Q: What does MACE-MPA-0 (machine-learned potential) give for tetragonal Ba₂HfZrN₄ [P4mm]?
A: The GH is 37.32 GPa, the VRH Young's modulus is 100.3 GPa, the elastic stiffness constant C11 is 145.8 GPa, the elastic stiffness constant C12 is 120.6 GPa, the elastic stiffness constant C13 is 74.65 GPa and the elastic stiffness constant C33 is 143.1 GPa.

Task: estimate the GFN1-xTB (tight binding) result for ZrS3 [P21/m] (remark: doubtful: it relaxed to a cell whose proportions differ from the given one's by over 8%).
Answer: GH 23.21 GPa, VRH Young's modulus 60.86 GPa and VRH Poisson's ratio 0.311

Q: What does PET-OMat-S+D3(BJ) (machine-learned potential) give for cubic ordered AlAs₀.₇₅P₀.₂₅ [P4̄3m]?
A: The GH is 40.99 GPa, the VRH Young's modulus is 104.2 GPa, the elastic stiffness constant C11 is 112.4 GPa, the elastic stiffness constant C12 is 57.87 GPa, the elastic stiffness constant C44 is 53.88 GPa and the VRH Poisson's ratio is 0.272.

Task: estimate the PET-OMAD-S (machine-learned potential) result for hexagonal NaZn₂ [P6/mmm].
Answer: GH 19.81 GPa, VRH Young's modulus 49.63 GPa, elastic stiffness constant C11 85.44 GPa, elastic stiffness constant C12 17.06 GPa, elastic stiffness constant C13 24.07 GPa and elastic stiffness constant C33 31.51 GPa

When PbTiO3 (Pm-3m) is measured, the C11 is 234 GPa (cubic paraelectric, 783 K) and the C44 is 62 GPa (cubic paraelectric, 783 K). When PbTiO3 (P4mm) is measured, the Young's modulus is 81 GPa (298 K).
Task: estimate the DFT (PBEsol) result for cubic lead titanium oxide.
Answer: GH 98.78 GPa, VRH Young's modulus 252.6 GPa, elastic stiffness constant C11 318.1 GPa, elastic stiffness constant C12 125.9 GPa and elastic stiffness constant C44 100.6 GPa

Q: What does PET-OMAD-S (machine-learned potential) give for pyrite-type CdSe₂?
A: The GH is 19.31 GPa, the VRH Young's modulus is 51.75 GPa, the elastic stiffness constant C11 is 78.51 GPa, the elastic stiffness constant C12 is 41.59 GPa and the elastic stiffness constant C44 is 19.90 GPa.

Q: What does rVV10 give for rhombohedral TiGaCl₆ [R3]?
A: The GH is 10.49 GPa, the VRH Young's modulus is 26.90 GPa, the elastic stiffness constant C11 is 51.92 GPa, the elastic stiffness constant C12 is 22.81 GPa, the elastic stiffness constant C13 is 5.61 GPa and the elastic stiffness constant C33 is 28.44 GPa.

Q: What does PBE+D3(BJ) give for rhombohedral ordered GaTe₀.₅Se₀.₅ [R3m]?
A: The GH is 17.49 GPa, the VRH Young's modulus is 43.64 GPa, the elastic stiffness constant C11 is 80.24 GPa, the elastic stiffness constant C12 is 20.02 GPa and the elastic stiffness constant C13 is 12.29 GPa.

Task: estimate the SevenNet-0 (machine-learned potential) result for rhombohedral InAlS₃ [R3̄].
Answer: GH 16.50 GPa, VRH Young's modulus 45.97 GPa, elastic stiffness constant C11 121.0 GPa, elastic stiffness constant C12 71.21 GPa, elastic stiffness constant C13 43.39 GPa and elastic stiffness constant C33 98.56 GPa

As measured, ZrSiO4 (zircon, I41/amd) has a shear modulus of 108.92 GPa (single crystal, 298 K, Hill average from single-crystal elastic constants, ultrasonic pulse) and a Young's modulus of 230 GPa (298 K, approximate).
Task: estimate the MACE-MPA-0 (machine-learned potential) result for orthorhombic zirconium(IV) silicate [Cmmm].
Answer: GH 116.7 GPa and VRH Young's modulus 298.8 GPa

Task: estimate the PET-OMat-S (machine-learned potential) result for rhombohedral MnCo₃Ni [R3m].
Answer: GH 98.11 GPa, VRH Young's modulus 238.2 GPa, elastic stiffness constant C11 299.9 GPa, elastic stiffness constant C12 78.24 GPa, elastic stiffness constant C13 40.06 GPa and elastic stiffness constant C33 331.8 GPa

Q: What does DFT (PBEsol) give for cubic BaSrHfGeO₆ [F4̄3m]?
A: The GH is 108.1 GPa, the VRH Young's modulus is 270.0 GPa, the elastic stiffness constant C11 is 315.6 GPa, the elastic stiffness constant C12 is 111.6 GPa and the elastic stiffness constant C44 is 112.3 GPa.

Q: What does MACE-MPA-0 (machine-learned potential) give for trigonal Ga₂AlPAs₂ [P3m1]?
A: The GH is 38.62 GPa, the VRH Young's modulus is 99.26 GPa, the elastic stiffness constant C11 is 138.5 GPa, the elastic stiffness constant C12 is 52.29 GPa, the elastic stiffness constant C13 is 42.55 GPa and the elastic stiffness constant C33 is 141.1 GPa.

Task: estimate the SevenNet-0 (machine-learned potential) result for rhombohedral ordered SnSe₀.₅Te₀.₅ [R3̄m].
Answer: GH 18.18 GPa, VRH Young's modulus 46.92 GPa, elastic stiffness constant C11 60.02 GPa, elastic stiffness constant C12 17.98 GPa, elastic stiffness constant C13 32.35 GPa and elastic stiffness constant C33 50.90 GPa

Task: estimate the PET-OMAD-S (machine-learned potential) result for AgCuN [Cmce] (remark: doubtful: it relaxed to a cell whose proportions differ from the given one's by over 8%).
Answer: GH 23.63 GPa, VRH Young's modulus 66.22 GPa, total energy with respect to the P63/mmc structure -134.1 meV per atom, VRH Poisson's ratio 0.401, vL (polycrystal) 4.153 km/s and polycrystalline transverse sound velocity 1.687 km/s

Task: estimate the MACE-MPA-0 (machine-learned potential) result for Fe2NiB3 [Cmcm].
Answer: GH 135.3 GPa and VRH Young's modulus 340.4 GPa

Q: What does PET-OMat-S (machine-learned potential) give for Ba2MnFeO6 [P4/mmm]?
A: The GH is 74.48 GPa, the VRH Young's modulus is 183.6 GPa, the elastic stiffness constant C11 is 227.8 GPa, the elastic stiffness constant C12 is 50.76 GPa, the elastic stiffness constant C13 is 70.95 GPa and the elastic stiffness constant C33 is 189.3 GPa.

Q: What does MACE-MPA-0 (machine-learned potential) give for tetragonal Ba₃ZrHf₂O₉ [P4/mmm]?
A: The GH is 92.84 GPa, the VRH Young's modulus is 232.4 GPa, the elastic stiffness constant C11 is 296.4 GPa, the elastic stiffness constant C12 is 86.30 GPa, the elastic stiffness constant C13 is 85.83 GPa and the elastic stiffness constant C33 is 295.8 GPa.

Task: estimate the DFT (PBEsol) result for Al2NP [P3m1] (remark: doubtful).
Answer: GH 38.85 GPa, VRH Young's modulus 104.9 GPa, elastic stiffness constant C11 153.5 GPa, elastic stiffness constant C12 109.5 GPa, elastic stiffness constant C13 72.65 GPa and elastic stiffness constant C33 240.2 GPa

Q: What does MACE-MPA-0 (machine-learned potential) give for tetragonal SnCSi₆ [P4̄2m]?
A: The GH is 26.12 GPa, the VRH Young's modulus is 70.11 GPa, the elastic stiffness constant C11 is 106.9 GPa, the elastic stiffness constant C12 is 71.16 GPa, the elastic stiffness constant C13 is 58.84 GPa and the elastic stiffness constant C33 is 84.67 GPa.

Q: What does DFT (PBEsol) give for Ga2PSb [P-4m2] (on the lattice of Ga2AsSb)?
A: The GH is 36.11 GPa, the VRH Young's modulus is 86.57 GPa, the elastic stiffness constant C11 is 99.75 GPa, the elastic stiffness constant C12 is 12.89 GPa, the elastic stiffness constant C13 is 30.09 GPa and the elastic stiffness constant C33 is 85.40 GPa.

Q: What does PET-OMat-S (machine-learned potential) give for GaAl5P3As3 [P3m1]?
A: The GH is 42.73 GPa, the VRH Young's modulus is 107.3 GPa, the elastic stiffness constant C11 is 135.2 GPa, the elastic stiffness constant C12 is 49.87 GPa, the elastic stiffness constant C13 is 33.55 GPa and the elastic stiffness constant C33 is 153.0 GPa.

Task: estimate the PBE+D3 result for LaSH [P4/nmm].
Answer: GH 42.10 GPa, VRH Young's modulus 106.5 GPa, elastic stiffness constant C11 150.2 GPa, elastic stiffness constant C12 63.22 GPa, elastic stiffness constant C13 53.27 GPa and elastic stiffness constant C33 80.27 GPa

Q: What does DFT (PBE) give for Ti3ZrO8 [Amm2]?
A: The GH is 34.61 GPa and the VRH Young's modulus is 83.33 GPa.

Q: What does PET-OMat-S (machine-learned potential) give for rhombohedral ZnSnBr₆ [R3̄]?
A: The GH is 10.85 GPa, the VRH Young's modulus is 27.76 GPa, the elastic stiffness constant C11 is 30.90 GPa, the elastic stiffness constant C12 is 10.68 GPa, the elastic stiffness constant C13 is 15.70 GPa and the elastic stiffness constant C33 is 50.36 GPa.

Q: What does GFN1-xTB (tight binding) give for CuPt-ordered GaP₀.₅As₀.₅ (same cell size and shape as Al₂PAs)?
A: The GH is 37.92 GPa, the VRH Young's modulus is 100.0 GPa, the elastic stiffness constant C11 is 151.0 GPa, the elastic stiffness constant C12 is 67.27 GPa, the elastic stiffness constant C13 is 58.60 GPa and the elastic stiffness constant C33 is 158.0 GPa.

Q: What does rev-vdW-DF2 give for epsilon-GaTe [P-6m2]?
A: The GH is 15.40 GPa, the VRH Young's modulus is 38.22 GPa, the elastic stiffness constant C11 is 67.79 GPa, the elastic stiffness constant C12 is 20.05 GPa and the elastic stiffness constant C13 is 9.96 GPa.

Task: estimate the DFT (PBEsol) result for trigonal Cu₂InScO₄ [P3̄m1].
Answer: GH 41.57 GPa, VRH Young's modulus 113.6 GPa, elastic stiffness constant C11 195.9 GPa, elastic stiffness constant C12 74.98 GPa and elastic stiffness constant C13 109.3 GPa

Task: estimate the DFT (PBE) result for 2H-copper(I) aluminate [P6₃/mmc].
Answer: GH 79.90 GPa, VRH Young's modulus 206.9 GPa, elastic stiffness constant C11 282.8 GPa, elastic stiffness constant C12 73.42 GPa and elastic stiffness constant C13 82.68 GPa

Q: What does DFT (PBE) give for rhombohedral ordered Sr₀.₅Ca₀.₅O [R3̄m] (P = 4 GPa)?
A: The GH is 67.83 GPa, the VRH Young's modulus is 169.0 GPa, the elastic stiffness constant C11 is 195.7 GPa, the elastic stiffness constant C12 is 65.60 GPa and the elastic stiffness constant C13 is 68.65 GPa.

Q: What does PET-OMAD-S (machine-learned potential) give for rock-salt indium mononitride [Fm3̄m]?
A: The GH is 99.45 GPa, the VRH Young's modulus is 250.2 GPa, the elastic stiffness constant C11 is 270.4 GPa, the elastic stiffness constant C12 is 123.4 GPa, the elastic stiffness constant C44 is 121.8 GPa and the VRH Poisson's ratio is 0.258.

Task: estimate the SevenNet-0 (machine-learned potential) result for monoclinic Hf₃Si₃N₈ [C2].
Answer: GH 69.74 GPa, VRH Young's modulus 184.5 GPa, VRH Poisson's ratio 0.323, vL (polycrystal) 6.016 km/s, polycrystalline transverse sound velocity 3.079 km/s and Debye temperature from elastic constants 451.1 K